First-principles data

| formula | system | theory | density of states within about 0.2 eV of the Fermi level [states/eV per atom] |
|---|---|---|---|
| HfTaSi | (001)-oriented slab, thickness ≈ 7 Å, indices referred to the ordered cell | hybrid DFT (HSE06) | 0.489 |